half-Heusler LiCdAs was studied in PBEsol (remark: without LO-TO splitting), where its highest-frequency Γ mode without LO–TO splitting equals 263 cm⁻¹.
ZrNbSb (I4/mmm) was studied in r²SCAN, where its density of states within about 0.2 eV of the Fermi energy equals 0.537 states/eV per atom.
HfMo2SiC4 (P3m1, No. 156) was studied in LAK, where its V/N equals 13.1 A^3/atom.
Cs2TlCl3 (Immm, No. 71) (ε_biax = +1.5% in the (001) plane) was studied in LDA, where its strain energy equals 1.676 meV/atom and its mean in-plane stress (negative in compression) equals 0.491 GPa.